CrHg3 [I4/mmm]
functional: DFT-r2SCAN
remark: not the ground state
D(E) averaged from about 0.4 eV below to about 0.4 eV above E_F: 0.407 states/eV per atom
max. Γ phonon freq. (computed cell): 109.5 cm⁻¹
largest on-site spin moment: 4.337 μ_B
orbital magnetic moment of the most magnetic element: -0.056 μ_B

Ti2N2S [P-3m1, no. 164]
functional: DFT-PBEsol
incompressibility: 182 GPa

C4H5N3O5 [P-1, no. 2], biaxial ε_∥ = -0.75%, (001) plane
functional: HSE06+D3
maximum first-shell O–neighbour separation r_max: 1.228 angstrom

LaRu2FeO6 [R3, no. 146], biaxial ε_∥ = +1.2%, (0001) plane
functional: DFT-HSE06
total magnetic moment per atom: 0.70 Bohr magnetons per atom

NaZnCdInS4 [P1, no. 1], P1 ordering, 80% unlike pairs
functional: DFT-r2SCAN
volume per atom: 24.1 Å³ per atom

anorpiment (As2S3)
functional: PBEsol+D3(BJ)
remark: doubtful: it relaxed to a cell whose proportions differ from the given one's by over 8%
directional harmonic mean hole mass ⟨1/m_h*⟩⁻¹: 0.950 m_0

B2S2O9 [C2, no. 5], pressure: 6 GPa
functional: rev-vdW-DF2
volume per atom: 9.5 Å³ per atom

WCu4 [I4/m, no. 87], at the lattice parameters of WNi4
functional: rev-vdW-DF2
D(E) averaged from about 0.2 eV below to about 0.2 eV above E_F: 0.868 states/eV per atom